Q: What does r2SCAN+rVV10 give for the reaction MoOCl4 → MoOCl3* + Cl* at a full inhibitor layer of trimethoxy(propyl)silane (bound by Si(nPr)(OMe)3 → SiC5H13O2* + CH2O* + ½ H2; 2.0 per nm²) on bare (110) face of tungsten (1.48 nm² cell) (remark: the inhibitors move aside, over an unknown barrier)?
A: The Bader partial charge on the reacting W atom in the transition-state structure is -0.01 e, the Bader partial charge on the reacting Mo atom in the transition-state structure is 2.12 e and the Bader partial charge on the reacting Cl atom in the transition-state structure is -0.67 e.